Relaxed structures from a DFT study of these cases:
- H in place of one Rh atom in the top plane of the Rh(110) surface; H sits at the side of the vacancy
- H in place of one Rh atom 1.2 Å below the Rh(110) surface; H sits at the side of the vacancy
- H in place of one Rh atom 4.0 Å below the Rh(110) surface; H sits at the side of the vacancy
- H in place of one Rh atom 5.2 Å below the Rh(110) surface; H sits at the side of the vacancy

They can include metastable forms, forms that only their symmetry keeps from distorting, and reference structures, such as a clean host or a free molecule. Many lattices were held, and may come from another functional. Learned potentials proposed many of the starting structures, and made any amorphous part.

A slab (1 H and 47 Rh atoms), relaxed in rev-vdW-DF2 with the first 12 atoms held:
48
Lattice="8.0755 0 0 -2.6918 7.6136 0 0 0 22.9" pbc="T T F"
Rh 5.832 0.634 5.5
Rh 1.346 1.903 5.5
Rh 4.935 3.172 5.5
Rh 0.449 4.441 5.5
Rh 4.038 5.71 5.5
Rh -0.449 6.979 5.5
Rh 0 0 6.846
Rh 3.589 1.269 6.846
Rh -0.897 2.538 6.846
Rh 2.692 3.807 6.846
Rh -1.794 5.076 6.846
Rh 1.794 6.345 6.846
Rh 5.831 0.634 8.137
Rh 1.348 1.904 8.139
Rh 4.934 3.172 8.137
Rh 0.45 4.44 8.141
Rh 4.036 5.711 8.14
Rh -0.448 6.982 8.141
Rh 0.003 0.001 9.531
Rh 3.591 1.271 9.53
Rh 7.172 2.539 9.535
Rh 2.696 3.809 9.536
Rh -1.795 5.076 9.539
Rh 1.791 6.341 9.532
Rh 5.833 0.633 10.808
Rh 1.347 1.905 10.809
Rh 4.923 3.171 10.835
Rh 0.441 4.438 10.807
Rh 4.042 5.71 10.809
Rh -0.438 6.978 10.821
Rh 3.6 1.264 12.17
Rh 7.174 2.546 12.18
Rh 2.694 3.808 12.177
Rh -1.793 5.083 12.211
Rh 1.798 6.342 12.172
Rh -2.688 7.608 12.172
Rh 1.365 1.906 13.545
Rh 0.422 4.45 13.528
Rh 4.053 5.709 13.532
Rh -0.459 6.955 13.548
Rh 5.824 0.63 13.559
Rh 4.942 3.218 13.592
Rh 0.015 0.01 14.738
Rh -0.869 2.481 14.749
Rh 1.784 6.345 14.749
Rh 3.575 1.264 14.765
Rh 2.672 3.817 14.757
H 5.861 3.598 15.03

A slab (1 H and 47 Rh atoms), relaxed in rev-vdW-DF2 with the first 12 atoms held:
48
Lattice="8.0755 0 0 -2.6918 7.6136 0 0 0 22.9" pbc="T T F"
Rh 5.832 0.634 5.5
Rh 1.346 1.903 5.5
Rh 4.935 3.172 5.5
Rh 0.449 4.441 5.5
Rh 4.038 5.71 5.5
Rh -0.449 6.979 5.5
Rh 0 0 6.846
Rh 3.589 1.269 6.846
Rh -0.897 2.538 6.846
Rh 2.692 3.807 6.846
Rh -1.794 5.076 6.846
Rh 1.794 6.345 6.846
Rh 5.83 0.633 8.137
Rh 1.348 1.904 8.137
Rh 4.935 3.171 8.14
Rh 0.452 4.44 8.136
Rh 4.035 5.711 8.142
Rh -0.449 6.981 8.137
Rh 0.004 0 9.534
Rh 3.589 1.269 9.529
Rh 7.173 2.537 9.532
Rh 2.695 3.81 9.533
Rh -1.793 5.077 9.538
Rh 1.79 6.341 9.536
Rh 5.83 0.632 10.806
Rh 1.347 1.905 10.804
Rh 4.926 3.172 10.821
Rh 0.443 4.44 10.815
Rh 4.041 5.712 10.814
Rh -0.433 6.981 10.828
Rh 3.588 1.271 12.173
Rh -0.893 2.547 12.17
Rh 2.686 3.808 12.17
Rh -1.794 5.075 12.2
Rh 1.795 6.34 12.181
Rh -2.686 7.609 12.171
Rh 5.818 0.633 13.537
Rh 4.952 3.201 13.547
Rh 4.075 5.697 13.538
Rh 1.356 1.904 13.564
Rh 0.406 4.427 13.568
Rh -0.489 6.968 13.578
Rh 8.035 0.025 14.74
Rh 7.165 2.493 14.739
Rh 2.717 3.805 14.747
Rh 3.603 1.287 14.765
H 0.036 5.721 14.822
Rh 1.824 6.346 14.769

A slab (1 H and 47 Rh atoms), relaxed in rev-vdW-DF2 with the first 12 atoms held:
48
Lattice="8.0755 0 0 -2.6918 7.6136 0 0 0 22.9" pbc="T T F"
Rh 5.832 0.634 5.5
Rh 1.346 1.903 5.5
Rh 4.935 3.172 5.5
Rh 0.449 4.441 5.5
Rh 4.038 5.71 5.5
Rh -0.449 6.979 5.5
Rh 0 0 6.846
Rh 3.589 1.269 6.846
Rh -0.897 2.538 6.846
Rh 2.692 3.807 6.846
Rh -1.794 5.076 6.846
Rh 1.794 6.345 6.846
Rh 5.83 0.634 8.14
Rh 1.347 1.904 8.141
Rh 4.935 3.173 8.133
Rh 0.445 4.44 8.142
Rh 4.039 5.71 8.141
Rh -0.447 6.98 8.141
Rh -0.001 0 9.532
Rh 3.579 1.271 9.541
Rh 7.169 2.539 9.534
Rh 2.7 3.805 9.532
Rh -1.783 5.075 9.547
Rh 1.796 6.343 9.535
Rh 5.829 0.637 10.812
Rh 1.339 1.907 10.81
Rh 0.454 4.436 10.813
Rh 4.041 5.709 10.814
Rh -0.447 6.98 10.829
Rh 4.936 3.175 10.858
Rh 0.026 0.005 12.177
Rh 3.601 1.291 12.173
Rh 7.164 2.545 12.18
Rh 2.704 3.798 12.174
Rh 6.284 5.063 12.19
Rh 1.767 6.334 12.181
Rh 5.828 0.621 13.505
Rh 4.025 5.71 13.509
Rh 1.349 1.91 13.558
Rh 0.432 4.423 13.597
Rh -0.444 6.995 13.624
Rh 3.686 1.378 14.693
Rh 7.041 2.525 14.717
Rh 2.816 3.793 14.697
Rh 6.177 5.012 14.723
Rh 1.821 6.352 14.761
Rh 5.346 7.602 14.751
H 5.506 3.377 15.022

A slab (1 H and 47 Rh atoms), relaxed in rev-vdW-DF2 with the first 12 atoms held:
48
Lattice="8.0755 0 0 -2.6918 7.6136 0 0 0 22.9" pbc="T T F"
Rh 5.832 0.634 5.5
Rh 1.346 1.903 5.5
Rh 4.935 3.172 5.5
Rh 0.449 4.441 5.5
Rh 4.038 5.71 5.5
Rh -0.449 6.979 5.5
Rh 0 0 6.846
Rh 3.589 1.269 6.846
Rh -0.897 2.538 6.846
Rh 2.692 3.807 6.846
Rh -1.794 5.076 6.846
Rh 1.794 6.345 6.846
Rh 5.832 0.635 8.14
Rh 1.349 1.904 8.143
Rh 4.934 3.173 8.134
Rh 0.446 4.44 8.141
Rh 4.04 5.71 8.139
Rh -0.448 6.977 8.141
Rh 0 0.001 9.534
Rh 3.579 1.273 9.544
Rh 7.167 2.538 9.532
Rh 2.699 3.805 9.533
Rh -1.784 5.076 9.544
Rh 1.795 6.343 9.531
Rh 5.824 0.634 10.811
Rh 1.338 1.909 10.814
Rh 0.453 4.437 10.814
Rh 4.04 5.709 10.81
Rh -0.447 6.981 10.829
Rh 4.939 3.178 10.86
Rh 0.03 0.005 12.176
Rh 3.589 1.284 12.183
Rh 7.164 2.547 12.18
Rh 2.709 3.8 12.173
Rh 6.279 5.058 12.181
Rh 1.767 6.334 12.175
Rh 5.84 0.604 13.478
Rh 4.037 5.709 13.519
Rh 1.348 1.921 13.574
Rh 0.437 4.431 13.593
Rh -0.448 7.006 13.633
Rh 3.753 1.459 14.705
Rh 6.929 2.573 14.704
Rh 2.764 3.825 14.699
Rh 6.212 5.047 14.705
Rh 8.04 0.012 14.75
Rh 1.822 6.368 14.754
H 5.213 2.388 15.154

A slab (1 H and 47 Rh atoms), relaxed in rev-vdW-DF2 with the first 12 atoms held:
48
Lattice="8.0755 0 0 -2.6918 7.6136 0 0 0 22.9" pbc="T T F"
Rh 5.832 0.634 5.5
Rh 1.346 1.903 5.5
Rh 4.935 3.172 5.5
Rh 0.449 4.441 5.5
Rh 4.038 5.71 5.5
Rh -0.449 6.979 5.5
Rh 0 0 6.846
Rh 3.589 1.269 6.846
Rh -0.897 2.538 6.846
Rh 2.692 3.807 6.846
Rh -1.794 5.076 6.846
Rh 1.794 6.345 6.846
Rh 5.831 0.632 8.148
Rh 1.354 1.909 8.134
Rh 4.917 3.167 8.138
Rh 0.446 4.435 8.141
Rh 4.032 5.711 8.148
Rh -0.447 6.982 8.14
Rh 0.002 0.001 9.532
Rh 3.615 1.299 9.546
Rh 2.726 3.797 9.549
Rh 1.791 6.343 9.534
Rh 7.158 2.531 9.559
Rh 6.256 5.066 9.557
H 5.55 3.388 9.835
Rh 5.824 0.646 10.811
Rh 1.357 1.905 10.801
Rh 0.447 4.441 10.809
Rh 4.035 5.694 10.811
Rh -0.447 6.981 10.803
Rh 3.614 1.301 12.144
Rh 2.724 3.796 12.145
Rh 0.006 0.003 12.159
Rh 7.157 2.546 12.16
Rh 6.265 5.052 12.158
Rh 1.791 6.343 12.162
Rh 5.83 0.639 13.537
Rh 1.348 1.908 13.549
Rh 4.938 3.173 13.475
Rh 4.043 5.706 13.536
Rh -0.445 6.981 13.535
Rh 0.454 4.438 13.552
Rh 3.573 1.27 14.735
Rh 7.175 2.541 14.745
Rh 2.703 3.803 14.74
Rh -1.772 5.079 14.74
Rh 1.807 6.349 14.747
Rh 5.375 7.611 14.745

A slab (1 H and 47 Rh atoms), relaxed in rev-vdW-DF2 with the first 12 atoms held:
48
Lattice="8.0755 0 0 -2.6918 7.6136 0 0 0 22.9" pbc="T T F"
Rh 5.832 0.634 5.5
Rh 1.346 1.903 5.5
Rh 4.935 3.172 5.5
Rh 0.449 4.441 5.5
Rh 4.038 5.71 5.5
Rh -0.449 6.979 5.5
Rh 0 0 6.846
Rh 3.589 1.269 6.846
Rh -0.897 2.538 6.846
Rh 2.692 3.807 6.846
Rh -1.794 5.076 6.846
Rh 1.794 6.345 6.846
Rh 5.827 0.637 8.139
Rh 1.354 1.906 8.136
Rh 4.927 3.177 8.134
Rh 0.447 4.436 8.139
Rh 4.037 5.706 8.146
Rh -0.45 6.98 8.143
Rh 8.072 0.001 9.533
Rh 3.607 1.307 9.538
Rh 7.142 2.568 9.519
Rh 2.738 3.792 9.548
Rh 6.252 5.053 9.54
Rh 1.794 6.341 9.53
Rh 5.809 0.629 10.807
Rh 1.351 1.91 10.798
H 5.885 2.443 10.825
Rh 0.443 4.449 10.798
Rh 4.049 5.671 10.804
Rh -0.449 6.985 10.8
Rh 2.722 3.796 12.144
Rh 6.262 5.064 12.146
Rh 0.002 0.005 12.158
Rh 3.595 1.294 12.151
Rh 7.16 2.562 12.175
Rh 1.792 6.341 12.16
Rh 5.824 0.638 13.546
Rh 4.929 3.175 13.494
Rh 0.455 4.438 13.542
Rh 4.043 5.706 13.529
Rh -0.448 6.98 13.535
Rh 1.35 1.906 13.559
Rh 3.574 1.265 14.741
Rh 7.172 2.54 14.749
Rh 2.699 3.805 14.74
Rh -1.772 5.078 14.735
Rh 1.807 6.346 14.747
Rh 5.376 7.607 14.743

A slab (1 H and 47 Rh atoms), relaxed in rev-vdW-DF2 with the first 12 atoms held:
48
Lattice="8.0755 0 0 -2.6918 7.6136 0 0 0 22.9" pbc="T T F"
Rh 5.832 0.634 5.5
Rh 1.346 1.903 5.5
Rh 4.935 3.172 5.5
Rh 0.449 4.441 5.5
Rh 4.038 5.71 5.5
Rh -0.449 6.979 5.5
Rh 0 0 6.846
Rh 3.589 1.269 6.846
Rh -0.897 2.538 6.846
Rh 2.692 3.807 6.846
Rh -1.794 5.076 6.846
Rh 1.794 6.345 6.846
Rh 5.833 0.636 8.135
Rh 1.369 1.933 8.141
Rh 4.911 3.179 8.13
Rh 0.477 4.431 8.142
Rh 4.017 5.687 8.129
Rh -0.452 6.977 8.132
Rh -0.001 0.002 9.52
Rh 3.576 1.281 9.513
Rh -0.889 2.539 9.525
Rh 6.278 5.075 9.518
Rh 1.789 6.327 9.513
H 3.316 4.026 10.452
Rh 5.829 0.634 10.791
Rh 1.369 1.936 10.766
Rh 4.909 3.164 10.76
Rh 0.483 4.43 10.771
Rh 4.01 5.698 10.753
Rh -0.453 6.978 10.79
Rh 3.584 1.267 12.143
Rh 6.278 5.067 12.148
Rh 1.786 6.342 12.142
Rh 0.001 0.004 12.152
Rh -0.892 2.545 12.156
Rh 2.667 3.8 12.152
Rh 5.832 0.635 13.537
Rh 1.333 1.902 13.516
Rh 4.931 3.173 13.542
Rh 0.446 4.44 13.548
Rh 4.05 5.713 13.497
Rh -0.454 6.976 13.541
Rh 3.583 1.268 14.734
Rh 7.171 2.538 14.742
Rh 2.694 3.809 14.744
Rh 6.277 5.074 14.74
Rh 1.802 6.347 14.733
Rh 5.377 7.611 14.745

A slab (1 H and 47 Rh atoms), relaxed in rev-vdW-DF2 with the first 12 atoms held:
48
Lattice="8.0755 0 0 -2.6918 7.6136 0 0 0 22.9" pbc="T T F"
Rh 5.832 0.634 5.5
Rh 1.346 1.903 5.5
Rh 4.935 3.172 5.5
Rh 0.449 4.441 5.5
Rh 4.038 5.71 5.5
Rh -0.449 6.979 5.5
Rh 0 0 6.846
Rh 3.589 1.269 6.846
Rh -0.897 2.538 6.846
Rh 2.692 3.807 6.846
Rh -1.794 5.076 6.846
Rh 1.794 6.345 6.846
Rh 5.834 0.635 8.136
Rh 1.356 1.927 8.138
Rh 4.915 3.195 8.12
Rh 0.477 4.43 8.143
Rh 4.018 5.698 8.14
Rh -0.45 6.975 8.134
Rh 0 0.004 9.523
Rh 3.568 1.263 9.52
Rh -0.893 2.541 9.53
H 3.643 3.07 9.498
Rh -1.798 5.082 9.527
Rh 1.806 6.304 9.518
Rh 5.828 0.632 10.792
Rh 1.365 1.943 10.776
Rh 4.9 3.199 10.805
Rh 0.496 4.425 10.772
Rh 4.01 5.683 10.771
Rh -0.446 6.974 10.795
Rh 0.001 0 12.148
Rh 2.683 3.809 12.141
Rh 6.282 5.067 12.15
Rh 1.794 6.338 12.144
Rh 3.583 1.272 12.154
Rh -0.887 2.54 12.155
Rh 5.834 0.635 13.541
Rh 1.332 1.899 13.515
Rh 4.938 3.174 13.548
Rh 0.448 4.438 13.547
Rh 4.056 5.711 13.502
Rh -0.451 6.975 13.546
Rh 3.584 1.269 14.737
Rh 7.175 2.536 14.744
Rh 2.695 3.809 14.726
Rh -1.794 5.074 14.743
Rh 1.804 6.345 14.734
Rh 5.382 7.61 14.744
